According to r2SCAN, Cd2SeTe in P-4m2 has a bulk modulus of 46 GPa.